Simulation summary

r2SCAN with semicore states predicts that an O atom (bonded to 2 In and 1 Ga at 1.84 to 2.12 Å) in amorphous InGaZnO4 (defect-free, quenched sample 8) (remark: such values missed their lab check; a learned potential made the glass) has a ¹⁷O QCC (C_Q) of 5.42 MHz.